First-principles data

When Al substituting for Ge in MgYGe (space group I4/mmm) (1 in 10) is calculated with PBEsol, the DOS within ~0.4 eV of E_F is 0.402 states/eV per atom.
When niobium on the hafnium site (next to 3 C and 3 N) in ZrHf2C2N (space group P3m1, trigonal) (1 in 8) is calculated with r2SCAN, the DOS within ~0.4 eV of E_F is 0.198 states/eV per atom.
We ran HSE12s on mercury on the gallium site in Ga2Sc6N (space group Fm-3m, cubic) (1 in 8) and found that its DOS within ~0.4 eV of E_F is 0.747 states/eV per atom.
We ran WC on molybdenum on the aluminum site (next to 6 Al and 6 Co) in Al5Co2 (space group P63/mmc, hexagonal) (1 in 20) and found that its DOS within ~0.4 eV of E_F is 0.380 states/eV per atom.
When Ge substituting for Pt in L12 TiPt3 (space group Pm-3m) (1 in 24) is calculated with BEEF-vdW, the DOS within ~0.4 eV of E_F is 0.988 states/eV per atom.
When a neutral iridium-on-zirconium antisite in IrZrBa (space group P4/nmm, tetragonal) (24-atom cell) is calculated with PBEsol, the DOS within ~0.4 eV of E_F is 0.871 states/eV per atom.
When selenium on the sulfur site (site 1 of 4) in NbZrHf2S8 (space group P-3m1, trigonal) (1 in 24) is calculated with r2SCAN+D3(BJ), the DOS within ~0.4 eV of E_F is 0.218 states/eV per atom.
When a neutral Ta vacancy (site 1 of 2) in NaSr2Ta3O9 (space group P-3m1) (30-atom cell) is calculated with r2SCAN, the DOS within ~0.4 eV of E_F is 0.363 states/eV per atom.